With PBEsol, we obtain for a (11-20) slab of Co3PtPd (R3m) (5.3-Å-thick slab) a mean distance to the nearest neighbour of 2.410 Å, a distance between the film's outermost nuclei of 4.055 Å and a shortest distance between two atoms of 2.297 Å.
With HSE06+D3, we obtain for a freestanding sheet of SnTeS4 (P2/m) (1 layer thick) a mean distance to the nearest neighbour of 2.580 Å, a height between the outermost atoms of 3.007 Å, a lattice constant a of 3.705 Å and a lattice constant b of 6.446 Å.
With r2SCAN, we obtain for the (10-10) surface of MnNiSe2 (P-3m1) (12.6 Å film) a mean distance to the nearest neighbour of 2.554 Å, a distance between the film's outermost nuclei of 12.19 Å and a shortest distance between two atoms of 2.478 Å.
Calculations on a (100) slab of ferrous selenate (FeSeO4) (Pmn2_1) (11.9-Å-thick slab) with HSE06 (remark: not the ground state) yield a mean distance to the nearest neighbour of 1.702 Å, a distance between the film's outermost nuclei of 11.57 Å and a shortest distance between two atoms of 1.612 Å.
Calculations on a (110) slab of Ti2TaMn (P4/mmm) (12.6-Å-thick slab) with r2SCAN yield a mean distance to the nearest neighbour of 2.573 Å, a distance between the film's outermost nuclei of 10.44 Å and a shortest distance between two atoms of 2.460 Å.
With r2SCAN, we obtain for a (001) slab of dilead trioxide (Pb2O3) (P2_1/c) (3.6-Å-thick slab) a mean distance to the nearest neighbour of 2.075 Å, a distance between the film's outermost nuclei of 2.186 Å and a shortest distance between two atoms of 2.021 Å.
With PBEsol, we obtain for a (001) slab of WCr2 (approximately 13 Å thick, with Mo on the outermost Cr sites) a mean distance to the nearest neighbour of 2.550 Å, a height between the outermost atoms of 11.98 Å and a distance from a replaced site to the nearest atom of the rest of the film of 2.618 Å.
Calculations on a (100) slab of BaPt4Si4 (I4/m) (8.4-Å-thick slab) with r2SCAN yield a mean distance to the nearest neighbour of 2.460 Å, a distance between the film's outermost nuclei of 6.996 Å and a shortest distance between two atoms of 2.334 Å.
With r2SCAN, we obtain for a (100) slab of SrPd4Bi2 (P4_2/mnm) (12.3-Å-thick slab) a mean distance to the nearest neighbour of 2.800 Å, a distance between the film's outermost nuclei of 12.26 Å and a shortest distance between two atoms of 2.683 Å.
Calculations on a (110) slab of AlBiS2 (P2/c) (9.6-Å-thick slab) with r2SCAN yield a mean distance to the nearest neighbour of 2.378 Å, a distance between the film's outermost nuclei of 9.806 Å and a shortest distance between two atoms of 2.185 Å.
Calculations on a (100) slab of ScPd2Cu (film thickness ca. 10 Å, Miller indices {110} in the underlying tetragonal lattice, Ag substitution at the outermost Cu positions) with PBEsol yield a mean distance to the nearest neighbour of 2.678 Å, a height between the outermost atoms of 8.576 Å and a distance from a replaced site to the nearest atom of the rest of the film of 2.781 Å.
Calculations on the (10-11) surface of SrMg2P2O8 (P-3) (11.8 Å film) with HSE06 yield a mean distance to the nearest neighbour of 1.665 Å, a distance between the film's outermost nuclei of 10.51 Å and a shortest distance between two atoms of 1.509 Å.
With PBEsol, we obtain for a (100) slab of Ti2Nb3Ru5 (~13 Å thick ({211} of the parent cubic lattice), outermost Ru replaced by Co) a mean distance to the nearest neighbour of 2.538 Å, a height between the outermost atoms of 11.28 Å and a distance from a replaced site to the nearest atom of the rest of the film of 2.299 Å.
Calculations on a (110) slab of BaCuBi (I4_1md) (5.0-Å-thick slab) with r2SCAN yield a mean distance to the nearest neighbour of 2.832 Å, a distance between the film's outermost nuclei of 3.653 Å and a shortest distance between two atoms of 2.581 Å.
With r2SCAN, we obtain for the (100) surface of TiSi (Cmmm) (12.6 Å film) a mean distance to the nearest neighbour of 2.624 Å, a distance between the film's outermost nuclei of 10.98 Å and a shortest distance between two atoms of 2.602 Å.
With r2SCAN, we obtain for a (100) slab of CCOC (Ca2CuO2Cl2) (I4/mmm) (3.8-Å-thick slab) a mean distance to the nearest neighbour of 2.258 Å, a distance between the film's outermost nuclei of 3.731 Å and a shortest distance between two atoms of 1.912 Å.
Calculations on a (100) slab of Ga2AlN2As (Imm2) (3.4-Å-thick slab) with r2SCAN yield a mean distance to the nearest neighbour of 1.924 Å, a distance between the film's outermost nuclei of 5.731 Å and a shortest distance between two atoms of 1.796 Å.
Calculations on a (11-20) slab of Cs2FeF6 (P-3m1) (9.1-Å-thick slab) with r2SCAN yield a mean distance to the nearest neighbour of 2.080 Å, a distance between the film's outermost nuclei of 8.546 Å and a shortest distance between two atoms of 1.751 Å.
Calculations on a (010) slab of HfZr3NbN5 (Imm2) (6.8-Å-thick slab) with r2SCAN yield a mean distance to the nearest neighbour of 2.191 Å, a distance between the film's outermost nuclei of 4.749 Å and a shortest distance between two atoms of 2.030 Å.
With r2SCAN, we obtain for the (10-10) surface of Cs3K2AgSb2 (R-3m) (8.9 Å film) a mean distance to the nearest neighbour of 3.240 Å, a distance between the film's outermost nuclei of 13.68 Å and a shortest distance between two atoms of 2.648 Å.
Calculations on a (100) slab of AcZn2VN4 (I-42m) (8.0-Å-thick slab) with HSE06 yield a mean distance to the nearest neighbour of 1.949 Å, a distance between the film's outermost nuclei of 7.404 Å and a shortest distance between two atoms of 1.783 Å.
Calculations on a (11-20) slab of BaAgBi (P6_3/mmc) (7.4-Å-thick slab) with PBEsol yield a mean distance to the nearest neighbour of 3.004 Å, a distance between the film's outermost nuclei of 5.297 Å and a shortest distance between two atoms of 2.754 Å.
Calculations on a (11-20) slab of BaSrCuGe (R3m) (8.6-Å-thick slab) with r2SCAN yield a mean distance to the nearest neighbour of 2.771 Å, a distance between the film's outermost nuclei of 7.079 Å and a shortest distance between two atoms of 2.373 Å.
With rVV10, we obtain for a freestanding sheet of TeSeF (P-1) (3-layer) a mean distance to the nearest neighbour of 2.436 Å, a height between the outermost atoms of 13.95 Å and a mean spacing of the layers of 5.241 Å.